Within MACE-MPA-0 (machine-learned potential), ZrCu2Sn (P63/mmc) is found to have a bulk modulus K of 128 GPa. Within PET-OMat-S+D3(BJ) (machine-learned potential), orthorhombic Au2ZnSiSe4 (Pmn21) is found to have a bulk modulus K of 39 GPa. orthorhombic HfZrSn (Pnma) was studied in GGA-PBEsol, where its bulk modulus K equals 120 GPa. Within GGA-PBEsol, rhombohedral SrMgPd4Sn2 (R-3m) is found to have a bulk modulus K of 79 GPa. orthorhombic YAlC (Cmcm) was studied in PET-OMAD-S (machine-learned potential), where its bulk modulus K equals 99 GPa. hexagonal TaNiCu (P-6m2) was studied in PET-OMat-S (machine-learned potential), where its bulk modulus K equals 189 GPa. tetragonal BaSrCa2Sb2O (I4mm) was studied in MACE-MPA-0 (machine-learned potential), where its bulk modulus K equals 43 GPa. monoclinic Hf2TiRu6Fe3C3 (C2/m) was studied in PET-OMat-S (machine-learned potential), where its bulk modulus K equals 238 GPa. orthorhombic TiNi2CuAl2 (Amm2) was studied in GGA-PBEsol, where its bulk modulus K equals 160 GPa. Within GGA-PBEsol, monoclinic NbW2Pt2Si6 (Cm) is found to have a bulk modulus K of 204 GPa. monoclinic Zr2Ti2N3 (C2/m) was studied in GGA-PBEsol, where its bulk modulus K equals 220 GPa. Within PET-OMat-S (machine-learned potential), monoclinic ZrSiP2 (Pm) is found to have a bulk modulus K of 107 GPa. tetragonal Ti3FeCoIr (I4/mmm) was studied in PET-OMat-S (machine-learned potential), where its bulk modulus K equals 178 GPa. Within PET-OMAD-S (machine-learned potential), monoclinic ordered CsI1.5Br0.5 (Cm) is found to have a bulk modulus K of 8 GPa. Cd2OS (I-42d) was studied in MACE-MPA-0 (machine-learned potential), where its bulk modulus K equals 71 GPa. Within MACE-MPA-0 (machine-learned potential), orthorhombic BaMgSi (Pnma) is found to have a bulk modulus K of 37 GPa. Within GGA-PBEsol, TaW4Mo5 (P4/mmm) is found to have a bulk modulus K of 291 GPa. Within r²SCAN, tetragonal CuIrIn4 (P4/mmm) is found to have a bulk modulus K of 91 GPa. Within PET-OMat-S (machine-learned potential), Sc6Te4S (C2/m) is found to have a bulk modulus K of 52 GPa. Within r²SCAN, Pt3ZnSb2 (Cmcm) is found to have a bulk modulus K of 138 GPa. Within PBEsol+D3(BJ), tetragonal LiCd2GaTe4 (I-42m) is found to have a bulk modulus K of 40 GPa. monoclinic ordered Ta2.5Nb0.5Te4 (Pm) was studied in PET-OMat-S (machine-learned potential), where its bulk modulus K equals 61 GPa. Within r²SCAN, tetragonal Sc4Pd4SnPb (P4/m) is found to have a bulk modulus K of 107 GPa. Within PET-OMat-S (machine-learned potential), orthorhombic ordered Mg0.125Zn0.875Se0.125Te0.875 (Pmm2) is found to have a bulk modulus K of 42 GPa. monoclinic LaBiO4 (C2/c) was studied in MACE-MPA-0 (machine-learned potential), where its bulk modulus K equals 108 GPa. KMgSbBr5Cl (P1) was studied in r²SCAN, where its bulk modulus K equals 15 GPa. La5NS4 (R-3m) was studied in SevenNet-0 (machine-learned potential), where its bulk modulus K equals 87 GPa. Within MEAM (force field), orthorhombic TiV3 (Cmcm) (remark: doubtful: it relaxed to a cell whose proportions differ from the given one's by over 8%) is found to have a bulk modulus K of 146 GPa. orthorhombic ordered TiPtGe0.4Si0.6 (Imm2) was studied in SevenNet-l3i5 (machine-learned potential), where its bulk modulus K equals 153 GPa. rhombohedral LaY4Al2 (R-3m) was studied in PET-OMat-S (machine-learned potential), where its bulk modulus K equals 47 GPa. Within SOGGA, tetragonal AgCuAlInTe4 (I-4) is found to have a bulk modulus K of 53 GPa. cubic ordered Zr0.5Ti0.5Fe2Zn20 (F-43m) was studied in r²SCAN, where its bulk modulus K equals 115 GPa.